Simulation summary

Formula & Symmetry & System & Theory & N(E) within ~0.4 eV of E$_{F}$ [states/eV per atom] \\
\hline
La3 Ru1 & No. 62 & Au substitutional on Ru, 1 in 8 & DFT-r2SCAN & 1.096 \\
As1 S2 Sc3 & No. 12 & - & r²SCAN+rVV10 & 0.438 \\